Simulation summary

H at a subsurface interstitial site of the Al/Ni-terminated NiAl(110) surface, 1.4 H atoms/nm², lowest-energy site within 2.15 Å below the surface | rev-vdW-DF2 | signed vertical distance of H above the clean slab's top atoms: -1.99 Å | closest hydrogen–nickel contact distance: 1.60 Å | Bader net atomic charge Q(H): -0.56 e
interstitial H atom beneath the NiSi$_{2}$(111) surface with Si termination, most favorable subsurface site in the 2.58–5.16 Å depth range for the most weakly adsorbed atom at a coverage of 9.8 H atoms per nm² (5 per supercell), the rest left on the surface | rev-vdW-DF2 | signed vertical distance of H above the clean slab's top atoms: -3.78 Å | closest hydrogen–nickel contact distance: 1.60 Å | closest hydrogen–silicon contact distance: 1.65 Å | minimum separation between this H and the remaining H adatoms: 5.49 Å | Bader net atomic charge Q(H): -0.58 e
substitutional H at a top-layer Si site of Co/Si-terminated CoSi(100), H sits at the side of the vacancy, whose formation is included | rev-vdW-DF2 (remark: run without spin, though it may be magnetic) | signed vertical distance of H above the clean slab's top atoms: 0.21 Å | distance of H from the ideal lattice position: 1.23 Å | closest hydrogen–cobalt contact distance: 1.60 Å | Bader net atomic charge Q(H): -0.24 e | Δr$_{max}$ (host atoms): 0.14 Å
interstitial H atom beneath the IrSi(011) surface with Si termination, axes b < a < c, 1.3 H atoms/nm², most stable site 2.15 to 4.3 Å deep | rev-vdW-DF2 | signed vertical distance of H above the clean slab's top atoms: -4.56 Å | closest hydrogen–iridium contact distance: 1.81 Å | Bader net atomic charge Q(H): -0.05 e
the transition state for diffusion of H into the Pd(100) surface, 1.6 H atoms/nm², between its most stable site up to 2.15 Å deep and that 2.15 to 4.3 Å deep | rev-vdW-DF2 | signed vertical distance of H above the clean slab's top atoms: -3.22 Å | closest hydrogen–palladium contact distance: 1.70 Å | Bader net atomic charge Q(H): -0.02 e
atomic H on the ferromagnetic Co(0001) surface, 2.1 H/nm², most stable site | rev-vdW-DF2 | signed vertical distance of H above the clean slab's top atoms: 1.00 Å | closest hydrogen–cobalt contact distance: 1.74 Å | Bader net atomic charge Q(H): -0.27 e | change in the slab's magnetic moment: -0.2 μB
transition state for diffusion of H into the stepped Ir(211) surface, 1.4 H/nm², most stable subsurface site at depth ≤ 2.15 Å ↔ most stable site at depth 2.15–4.3 Å | rev-vdW-DF2 | signed vertical distance of H above the clean slab's top atoms: -2.63 Å | closest hydrogen–iridium contact distance: 1.72 Å | Bader net atomic charge Q(H): -0.09 e
saddle point for H migration into the Cu(111) surface, the most weakly bound atom of an adsorbed layer of 15.8 H atoms/nm² (8 per cell), with the others left on the surface, between its most stable site up to 2.15 Å deep and that 2.15 to 4.3 Å deep | rev-vdW-DF2 (remark: the saddle leads to a state with another adatom moved) | signed vertical distance of H above the clean slab's top atoms: -1.22 Å | closest hydrogen–copper contact distance: 1.62 Å | minimum separation between this H and the remaining H adatoms: 2.49 Å | Bader net atomic charge Q(H): -0.21 e
atomic H on the Rh(111) surface, 1.8 H atoms/nm², most stable site | rev-vdW-DF2 | signed vertical distance of H above the clean slab's top atoms: 1.00 Å | closest hydrogen–rhodium contact distance: 1.86 Å | Bader net atomic charge Q(H): -0.15 e
H-substituted tetragonal WSi$_{2}$(112) (Si-terminated, one Si → H, site depth 4.4 Å), H sits at the side of the vacancy, whose formation is included | rev-vdW-DF2 | signed vertical distance of H above the clean slab's top atoms: -4.05 Å | distance of H from the ideal lattice position: 0.86 Å | closest hydrogen–tungsten contact distance: 1.78 Å | Bader net atomic charge Q(H): -0.27 e | Δr$_{max}$ (host atoms): 0.35 Å
subsurface interstitial H under the Si-terminated tetragonal MoSi2(112) surface, the most weakly bound atom of an adsorbed layer of 9.7 H atoms/nm² (8 per cell), with the others left on the surface, most stable site up to 2.15 Å deep | rev-vdW-DF2 | signed vertical distance of H above the clean slab's top atoms: -2.49 Å | closest hydrogen–molybdenum contact distance: 1.83 Å | closest hydrogen–silicon contact distance: 1.90 Å | minimum separation between this H and the remaining H adatoms: 3.43 Å | Bader net atomic charge Q(H): -0.45 e
H at a subsurface interstitial site of Pt(111), H coverage 14.8 atoms/nm² (7 per cell), most weakly bound atom at its most stable subsurface site within 2.15 Å of the surface, the rest staying adsorbed | rev-vdW-DF2 | signed vertical distance of H above the clean slab's top atoms: -1.40 Å | closest hydrogen–platinum contact distance: 1.85 Å | minimum separation between this H and the remaining H adatoms: 3.06 Å | Bader net atomic charge Q(H): 0.02 e
H adatom on W(110), H adlayer at 15.8 at./nm² (9 at./cell), energetically preferred site of the most weakly held atom, rest of the layer still on the surface | rev-vdW-DF2 | signed vertical distance of H above the clean slab's top atoms: 1.02 Å | closest hydrogen–tungsten contact distance: 1.89 Å | distance of the hydrogen atom from the nearest neighboring hydrogen atom: 2.00 Å | minimum separation between this H and the remaining H adatoms: 2.00 Å | Bader net atomic charge Q(H): -0.39 e
H at a subsurface interstitial site of Nb(110), 1.6 H atoms/nm², lowest-energy site within 2.15 Å below the surface | rev-vdW-DF2 | signed vertical distance of H above the clean slab's top atoms: -1.65 Å | closest hydrogen–niobium contact distance: 1.85 Å | Bader net atomic charge Q(H): -0.61 e
the transition state for diffusion of H into the stepped Mo(321) surface, 1.8 H atoms/nm², between its most stable site up to 2.15 Å deep and that 2.15 to 4.3 Å deep | rev-vdW-DF2 | signed vertical distance of H above the clean slab's top atoms: -3.29 Å | closest hydrogen–molybdenum contact distance: 1.78 Å | Bader net atomic charge Q(H): -0.46 e
the transition state for diffusion of H into the Al/Sc-terminated Al3Sc(111) surface, the most weakly bound atom of an adsorbed layer of 10.3 H atoms/nm² (9 per cell), with the others left on the surface, between its most stable site up to 2.15 Å deep and that 2.15 to 4.3 Å deep | rev-vdW-DF2 | signed vertical distance of H above the clean slab's top atoms: -1.49 Å | closest hydrogen–aluminum contact distance: 1.80 Å | closest hydrogen–scandium contact distance: 1.95 Å | minimum separation between this H and the remaining H adatoms: 2.65 Å | Bader net atomic charge Q(H): -0.95 e
subsurface interstitial H under the Ni-terminated δ-Ni2Si(100) surface, axes b < a < c, 1.9 H atoms/nm², most stable site 2.15 to 4.3 Å deep | rev-vdW-DF2 | signed vertical distance of H above the clean slab's top atoms: -3.90 Å | closest hydrogen–nickel contact distance: 1.65 Å | closest hydrogen–silicon contact distance: 1.93 Å | Bader net atomic charge Q(H): -0.18 e
subsurface interstitial H under the Si-terminated CoSi2(111) surface, the most weakly bound atom of an adsorbed layer of 10.1 H atoms/nm² (5 per cell), with the others left on the surface, most stable site 2.58 to 5.16 Å deep | rev-vdW-DF2 | signed vertical distance of H above the clean slab's top atoms: -4.66 Å | closest hydrogen–cobalt contact distance: 1.48 Å | minimum separation between this H and the remaining H adatoms: 5.90 Å | Bader net atomic charge Q(H): -0.27 e
H substituting for one Si atom at a depth of 4.9 Å in Ni/Si-terminated NiSi(111), axes b < a < c, H sits at the side of the vacancy, whose formation is included | rev-vdW-DF2 | signed vertical distance of H above the clean slab's top atoms: -5.46 Å | distance of H from the ideal lattice position: 0.94 Å | closest hydrogen–nickel contact distance: 1.66 Å | Bader net atomic charge Q(H): -0.20 e | Δr$_{max}$ (host atoms): 0.23 Å
transition state for H diffusion into Al-terminated Al$_{3}$Ta(110), 1.4 H/nm², most stable subsurface site at depth ≤ 2.15 Å ↔ most stable site at depth 2.15–4.3 Å | rev-vdW-DF2 | signed vertical distance of H above the clean slab's top atoms: -1.68 Å | closest hydrogen–aluminum contact distance: 1.78 Å | closest hydrogen–tantalum contact distance: 1.86 Å | Bader net atomic charge Q(H): -1.04 e